Simulation summary

When interstitial H near the β-Ga₂O₃(010)/a-SiO₂ interface (0.0 Å into the β-Ga2O3 from interface 2, bonded to 1 O at charge +1, bonded to 1 Ga at charge -1) is calculated with r²SCAN (remark: one site in one model; one charge is only metastable; the same calculation in HSE06 missed its lab check), the transition level above valence band of β-Ga2O3 (+1/-1) is 3.38 eV.
When C on O's site with added H near the interface of amorphous Al2O3 on β-Ga2O3(-201) (3.4 Å into β-Ga₂O₃ from interface 1) is calculated with TASK (remark: one site in one model; the passivant doesn't stay bonded at the defect; includes a wider rearrangement of the stack; an unsure charge correction; the same calculation in HSE06 missed its lab check), the transition level above valence band of β-Ga2O3 (+5/+3) is 1.47 eV.